Calculated properties

r²SCAN gives Ga$_{3}$ZnCa (I4mm, tetragonal) a Re(ε) at 633 nm of -4.0 and an Im(ε) at 633 nm of 33.